When Ta3Sb (Pm-3m) is calculated with r²SCAN, the density ρ is 14.96 g/cc, the average nearest-neighbor distance is 2.966 Å, the lattice constant a is 4.194 Å and the average distance from the Ta site to its 12 nearest neighbors is 2.966 Å.

When Co1 Fe1 Mn2 Ni8 (Fmmm, no. 69) is calculated with r²SCAN (remark: not the ground state), the density ρ is 8.610 g/cc, the average nearest-neighbor distance is 2.480 Å, the lattice constant a is 5.090 Å, the cell length b is 6.866 Å, the length of lattice vector c is 15.32 Å and the mean Co–neighbor distance (12 nearest neighbors) is 2.484 Å.